Simulation summary

crystal	space group	system	theory	result
Ge4OS7	Cm, No. 8	-	BEEF-vdW	volume per atom 20.9 Å³/atom
WMo2 intermetallic	P-1, No. 2	under biaxial strain of +3% in the (010) plane	DFT-PBEsol	volume per atom 16.0 Å³/atom
MgNi2Cu3 intermetallic	P6/mmm, No. 191	-	DFT-HSE06	volume per atom 13.4 Å³/atom
Pd2PtAl intermetallic	P4/mmm, No. 123	-	PBEsol+SOC	DOS near E_F (about ±0.2 eV) 0.584 states/eV per atom; ⟨v_F⟩ 5.081 10⁵ m/s
TaAgNiCu	I-4m2	on the lattice of TaRhNiCu	DFT-PBEsol	magnetic moment 0.00 μB/atom
CN4Si2	Aea2, No. 41	+1.5% shear deformation between [001] and [100]	DFT-r2SCAN	softest optical mode frequency at q = 0 (negative if unstable) 98.98 cm-1; average ε_∞ 3.343; static refractive index n(0) averaged over directions 1.829
ordered Sc0.4In0.2Al0.4N	R-3m, No. 166	under biaxial strain of -2.4% in the (0001) plane	DFT-PBEsol	softest optical mode frequency at q = 0 (negative if unstable) 103.2 cm-1; average κ_L at 300 K 17.62 W/m-K; lattice thermal conductivity κ_⊥ (normal to c) at 300 K 21.95 W/m-K; c-axis phonon thermal conductivity κ_ph at T = 300 K 8.963 W/m-K; lattice thermal conductivity (κ_xx + κ_yy + κ_zz)/3 at 300 K with one isotope per element 17.64 W/m-K
ordered Nb0.5Ta0.5Mo2	Cmmm, No. 65	-	AM05	DOS near E_F (about ±0.2 eV) 0.435 states/eV per atom